First-principles data

r2SCAN predicts that V substituting for Ti in Ba2TiFeO6 in Fm-3m (1 in 4) has an energy of substitution of 1.00 eV.
r2SCAN+D3(BJ)-ATM predicts that a neutral Pd-site vacancy (V_Pd) (site 4 of 7) in Pd13In3 in Amm2, No. 38 (periodic cell with 32 atoms) has a density of electronic states g(E) within roughly 0.4 eV on either side of the Fermi level of 0.742 states/eV per atom.